Simulation summary

compound & symmetry & system & method & remark & ionisation energy [eV] & measured \\
\hline
AgBiOTe & P4/nmm & (100) surface, 8.1 Å film & PBE & - & 4.05 & - \\
wurtzite MgSe(11-20) surface & P6_3mc, no. 186 & 8.4 Å film & PW91 & - & 6.38 & - \\
anatase TiO2(110) surface & I4_1/amd, no. 141 & 6.7 Å film & HSEsol & - & 7.57 & TiO2 (anatase, I41/amd): ionisation energy 7.3 eV (valence band maximum relative to vacuum) \\
Mo3Se2STe3 & - & two-dimensional crystal & PBEsol & doubtful & 5.34 & - \\
H2Al2SO3 & - & sheet & r2SCAN+D3(BJ)-ATM & doubtful & 2.87 & - \\
InSc5N6(010) surface & Cmmm, no. 65 & 13.7 Å film & PBE & - & 3.91 & - \\
diamond cubic Si(110) surface & - & 3.8 Å film, hydrogen-capped & HSE06 & - & 5.55 & - \\
Sb2Te3 & - & sheet & HSE06 & - & 5.30 & - \\